Computed values

With rev-vdW-DF2//r2SCAN+rVV10, we obtain for initially bare Ag(111), after adsorbing 20.8 O per nm² (0.86 nm² cell) (remark: a rebuilt layer, which a real surface needn't reach; r2SCAN+rVV10 missed its lab check on level shifts; the slab may be too thin) a surface work function of 5.29 eV and a change in surface work function compared with the surface before modification of 0.55 eV.
With r2SCAN on HSE06 geometries, we obtain for a Li substitutional on Zn adjacent to a W substitutional on In in monoclinic indium gallium zinc oxide [P2/m] (Ga and Zn ordered in rows, charge 0, spin 1, on the In site with 6 O at a mean 2.19 Å, about C1 symmetry, nucleus: In with 6 O at 2.14 to 2.23 Å, 3.33 Å from the atom with the most spin, mean of 2 alike) (remark: sensitive to the k-mesh) an e²Qq/h of ¹¹⁵In of 147 MHz and a spin density integrated over the atom's Voronoi cell of 0.020 electrons.
With r2SCAN+rVV10, we obtain for a gain peak (mostly the O-H stretch of OH bonded to B and Hf) in the infrared difference spectrum (after less before, reacting groups only, field normal to the surface, 20 cm-1 line width) of the step B-O-H* + HfCl4 → B-O-HfCl3* + HCl (earlier: BCl3 binds at O-H and loses Cl as HCl, then H2O replaces the grafted group's Cl with OH, releasing HCl (twice)) on SiO₂(101) (α-cristobalite, 4.9 single silanols/nm²) (1.6 nm² surface cell) (remark: such values missed their lab check in r2SCAN+rVV10; the product may have lower forms) a vibrational frequency in the harmonic approximation of 3768 cm⁻¹.
With HSE06 on r2SCAN geometries, we obtain for a Zn atom (bonded to 4 O; 3.93 Å from the defect) at an O vacancy holding one H (charge +1; as H on metal; the missing O was bonded to 4 Zn; nearest metals Zn at 1.9 Å, Zn at 2.0 Å, Zn at 2.0 Å, Zn at 3.0 Å and Zn at 3.5 Å) in amorphous In-Zn-O with In:Zn = 1:3 (remark: such values missed their lab check; a learned potential made the glass; the sign means little, as η is near 1) a ⁶⁷Zn quadrupolar coupling constant C_Q of -23.0 MHz.
Calculations on C on Al's site next to Y on Al's site in alpha-Al2O3 [R-3c] (charge 0, spin 1/2, about C1 symmetry, nucleus: C with 3 O at 1.38 to 1.39 Å, part of the defect and with the most spin) with r2SCAN on HSE06 geometries yield a spin density integrated over the atom's Voronoi cell of 0.671 electrons.
With HSE06-D3(BJ)//r2SCAN+rVV10, we obtain for the reaction AsH3(g) + CH3* → AsH2* + CH4(g) (exchange with a surface group; the molecule's H atom bonds to the surface group's C atom, and the rest of the molecule stays on the surface) at a surface In atom on otherwise bare InP(110) (H adsorbed on a neighbouring P atom, 1.47 nm² slab cell) (remark: not checked against measurements) an E_a (relative to the adsorbed state) of 0.92 eV, an apparent activation energy (TS relative to the separated reactants) of 0.05 eV and a reverse barrier height with respect to the products in their adsorbed state of 1.57 eV.
With HISS, we obtain for a regular O atom near the interface of SiO2 on Si0.75Ge0.25(001) strained to Si (0.2 Å into the Si0.75Ge0.25 from interface 2, total charge +1, reaction: H in a bond of the channel → H on the interface's O) (remark: one path at one site in one model; more than one step, with one saddle converged; not checked against measurements) an activation energy of the forward reaction of 1.81 eV and a reverse barrier of 1.81 eV.
With HSE06 hybrid DFT, we obtain for interstitial H next to interstitial N in wurtzite GaN [P63mc] (net spin 0 μB at charge +2 and 1 μB at charge +1) (remark: the pair isn't bound at some charges; such energies were too low in their lab check) a vertical emission energy for radiative electron capture at charge state +2 of 2.05 eV and an E_abs for hole photoemission to the valence band from q = +2 (vertical) of 1.17 eV.
With ωB97M-V//ωB97X-D3(BJ), we obtain for gaseous Mn(acac) (name: (acetylacetonato)manganese) (remark: not checked against measurements) an EA_adiab of 0.58 eV.
Calculations on the reaction Si-C + H2S → Si-SH + H-C of one molecule with one Si-C bond in hydrogenated amorphous silicon carbide (SiC:H) with 42% H (modelled as Si40C44H60) (at one 1.9 Å bond picked as typical, with the attacked Si bonded to 4 C, and the leaving C to 2 H and 2 Si at angles of 106°, 108° and 109° to the bond, at the transition state) with r2SCAN+rVV10 (remark: the glass is a bond-switching model; other bonds change too; the highest of 2 saddles) yield a Si···C separation of the attacked centre and the leaving atom of 3.10 Å, an internuclear distance r between the attacked silicon and the sulfur of the attacking molecule of 2.69 Å, a S–H distance (S from the molecule, H the transferred atom) of 2.48 Å and a distance of the transferred hydrogen atom from the leaving carbon atom of 1.09 Å.
With rev-vdW-DF2 on r2SCAN+rVV10 geometries, we obtain for one H2O molecule in In₂O₃ glass (lowest-energy solute site in one amorphous cell, centred 1 Å from the nearest atom of the solute-free host, minimum solute–host separation r(H–O) = 1.32 Å) (remark: not checked against measurements; a learned potential made the glass; bonds of the glass change; for the intact gas, which may also react with the glass) an incorporation energy relative to the isolated gas species (negative if bound) of 0.34 eV.
Calculations on the aqueous cleavage of the B-F bond of [BF3-F]⁻ by water (helped by HF) (3 further explicit waters, etchant at 1 mol/L, direct path with no adduct) with ωB97M-V/SMD//B3LYP-D4 (remark: this method missed its lab check; the change with temperature is unreliable) yield a Gibbs free energy barrier at 80 °C (largest rise from the reactants or any preceding minimum) of 147.3 kJ mol⁻¹ and a log10 of the Eyring rate constant per bond (s⁻¹) at 80 °C and 1 M etchant of -8.9.
Calculations on a single Cr adatom on monolayer 1T-PtSe2 with r2SCAN+rVV10 (remark: this method missed its lab check on barriers; may depend on the cell and k-mesh; assumes that the spin changes freely along the path) yield a lowest hopping diffusion barrier of 0.214 eV.
Calculations on an O atom (of a hydroxyl; neighbours In at 2.17 Å (which has 6 O), In at 2.25 Å (6 O), In at 2.25 Å (5 O); H at 0.987 Å; 0.99 Å from the defect) at interstitial H (charge +1; as a hydroxyl; nearest metals In at 2.6 Å, In at 2.7 Å, In at 2.7 Å, In at 2.8 Å and In at 2.8 Å) in amorphous In-Zn-O with In:Zn = 5:1 with r2SCAN meta-GGA (remark: not checked against measurements; a learned potential made the glass; without the cell's charged background, about 0.2 eV higher per unit of positive charge; with the core hole its sign may differ) yield an initial-state chemical shift of the O 1s binding energy from its mean in the defect-free film of 0.85 eV and a ΔE_B(O 1s, initial state) with respect to the same site in the defect-free cell of 1.47 eV.
With r2SCAN+rVV10, we obtain for a gain peak (mostly the symmetric C-H stretch of CH3 bonded to Si) in the infrared difference spectrum (after less before, reacting groups only, field normal to the surface, 20 cm-1 line width) of the step SiMe3* → SiMe2* + Me* (earlier: SiMe3(NMe2) dissociates at its bond to NMe2) on bare Ru(0001) surface (1.0 nm² surface cell) (remark: not checked against measurements; the product may have lower forms) a per-cell gain in infrared absorption intensity, given as that of one equally tall line of 7.8 km/mol.
With G0W0 from r2SCAN + r2SCAN relaxation energies, we obtain for a Pb substitutional on Al in rhombohedral perovskite lanthanum aluminum oxide (remark: spin-orbit coupling matters here, and is left out; r2SCAN misplaces the host's 4f levels; the host's gap may be too narrow; not converged with the cell's size; not checked against measurements) a (+1/-1) level relative to the valence band maximum of 4.03 eV.
Calculations on an N vacancy with added F near the interface of h-BN on monolayer WSe2 (1.9 Å into the h-BN from interface 1) with HISS (remark: one site in one model; a metastable level in HSE06; includes a wider rearrangement of the stack; the same calculation in HSE06 missed its lab check) yield a thermodynamic charge transition level ε(+2/+1) relative to the valence band maximum of monolayer WSe₂ of 0.53 eV.
With ωB97X-D3(BJ), we obtain for gaseous IrH(C2H4)(CH3O)(acac) (acac: acetylacetonate) a μ_tot of 3.76 D.
With optB86b-vdW on r2SCAN geometries, we obtain for a Mn substitutional on Hf in hexagonal hafnium diboride [P6/mmm] (chemical-potential range limited by precipitation of the pure elements or by vacancies forming spontaneously, without other compounds as competing phases) (remark: not checked against measurements; may not be converged with the cell's size) a dissolution energy of Mn from bulk Mn (Hf-rich) of 3.33 eV and a dissolution energy of Mn from bulk Mn (B-rich) of 0.20 eV.
Calculations on a Ge substitutional on Y adjacent to a Ge substitutional on Y in cubic yttrium(III) oxide (most favourable atomic arrangement for each defect charge) with HSE06 hybrid DFT (remark: not checked against measurements) yield a lowest principal elastic dipole moment at charge 0 (positive sign: defect expands the lattice) of -8.0 eV, an intermediate eigenvalue of the elastic dipole tensor in charge state 0 (positive for lattice expansion) of -4.0 eV and a highest principal component of the elastic dipole tensor, P_max (charge state 0, positive for expansion of the host) of -2.0 eV.
Calculations on the B_Ge–H complex near the Ge(001)/GeO₂ interface (depth in Ge = 3.6 Å, relative to interface 1) with HSE06 hybrid DFT (remark: one site in one model) yield a total spin magnetization in charge state 0 of 0.00 μ_B.
With PW6B95-D3(BJ)//ωB97X-D3(BJ) (ωB97X-V for some structures), we obtain for the gas-phase conversion of WHCl₄ to WH₂Cl₃ via protonolysis by H₂ with release of HCl (remark: the same calculation in ωB97M-V missed its lab check on activation energies; strong spin-orbit coupling is left out) a H(TS) − H(separated reactants) at 298 K on the doublet (S = 1/2) surface of 91.2 kJ mol⁻¹.
Calculations on the reaction Zr* + 4 F* + H2(g) → ZrHF3(g) + HF(g) at the added Zr atom (originally bonded to 6 F) on β-ZrF₄(100) with one extra ZrF₄ unit (1.54 nm² supercell) with HSE06-D3(BJ)//r2SCAN+rVV10 (remark: r2SCAN+rVV10 missed its lab check on which materials etch) yield an overall ΔE per removed atom of 3.70 eV.
With HSE06 hybrid DFT, we obtain for a B substitutional on Si adjacent to interstitial H in zircon-type hafnium orthosilicate (charge +1, spin 1/2, about C1 symmetry, nucleus: O with 1 B at 1.41 Å and 2 Hf at 2.17 to 2.28 Å, 2.44 Å from the atom with the most spin) a principal component of A(¹⁷O) with the smallest absolute value of 4.72 MHz, a ¹⁷O principal hyperfine coupling constant (middle by magnitude) of 4.89 MHz, a largest-magnitude principal value of the ¹⁷O hyperfine tensor of -32.5 MHz and a core-polarisation term of the isotropic ¹⁷O HFCC of 10.2 MHz.
Calculations on the reaction Al-N + H2 → Al-H + H-N of one molecule with one Al-N bond in Al₃O₃N glass (for cleavage of one typical Al–N bond of length 1.85 Å, Al center bound to 2 O and 2 N, departing N bound to 4 Al, angles at N of 85°, 107° and 125° to the bond) with r2SCAN+rVV10 (remark: a learned potential made the glass; other bonds change too; the attacked bond doesn't fully break) yield a ΔZPE‡ relative to the separated gas molecule and glass host of 0.14 eV and a ZPE correction to the reaction energy (from the gas-phase molecule and pristine glass) of 0.26 eV.
With DD-PBE0, we obtain for interstitial O in non-crystalline Ga-Zn oxide of metal ratio Ga:Zn = 1:2 (at a site where it rests at charge 0 as a peroxide ion, with O bonded to Ga at 1.97 Å, Zn at 2.29 Å, and O bonded to Zn at 2.05 Å, Ga at 2.11 Å, Zn at 2.21 Å, Fermi level at the conduction band minimum, against ½O2) (remark: a learned potential made the glass; not checked against measurements, and a related check on crystals missed; one site in one model) an E_f (q = 0) of 0.50 eV and an E_f (q = -2) of -2.78 eV.
With r2SCAN+rVV10//rev-vdW-DF2, we obtain for Cl transfer to the surface (MoO₂Cl* → MoO₂* + Cl*) on the Si-terminated Mo₃Si(110) slab with a preadsorbed O layer of 8.9 atoms nm⁻² (supercell area of 1.35 nm²) (remark: the same calculation in rev-vdW-DF2 missed its lab check on clean surfaces' barriers; the surface itself rearranges; the layer rearranges into a higher form than its reference, and a lower one may exist; the layer has a lower arrangement that the search missed) an activation energy (E_a) relative to the adsorbed reactant state of 0.98 eV.
Calculations on rock salt ZnO with Sn on 2.08% of the cation sites and compensating vacancies on 2.08% of the cation sites (stress-free, one quasi-random Zn46SnO48 cell) with DFT (PBEsol) (remark: the same calculation in r2SCAN+rVV10 missed its lab check) yield a relative energy (wurtzite phase = 0) of 180.9 meV per formula unit.
Calculations on hydroxylated monoclinic ZrO₂(001), with 7.5 bridging OH per nm², after replacing 7.5 OH per nm² by Br (1.07 nm² supercell) with rev-vdW-DF2//r2SCAN+rVV10 yield a shift of the vacuum level from the unmodified surface, relative to the potential deep in the slab of 0.88 eV.
Calculations on In₂O₃ (Ia-3) at a substitutional S doping level of 1.9×10²¹/cm³ (4.17% of O positions) (non-SOC calculation, ordered array of neutral impurities, host at its undoped r2SCAN lattice constants) with HSE06 on r2SCAN geometries (remark: not checked against measurements) yield a shift of the valence band maximum on doping, referenced to the host atomic cores of 0.014 eV, a spectral weight retained by the valence band edge of 94 %, a S character of the VBM of 4.4 %, a conduction-band shift ΔE_c relative to the undoped crystal, aligned at the host cores of 0.170 eV, a fraction of spectral weight preserved at the conduction band edge of 95 % and a S contribution to the conduction band minimum of 2.7 %.
Calculations on the reaction NH* → H* + N* on Al/Co-terminated CoAl(110) precovered with 6.6 Al(CH3) per nm² (0.91 nm² cell) with RPBE//rev-vdW-DF2 (remark: an adsorbed state may be short-lived; the barrier may be too high, as the path starts above the reactants' lowest state; the layer rearranges into a higher form than its reference, and a lower one may exist) yield an activation energy (E_a) relative to the adsorbed reactant state of 2.10 eV.
With binary-encounter-Bethe (BEB) theory on G0W0 levels//ωB97X-D3(BJ), we obtain for gaseous AlMe2(iPr) (name: isopropyldimethylaluminium) (remark: this method missed its lab check) a maximum total electron ionization cross section σ_max of 19.2 Å².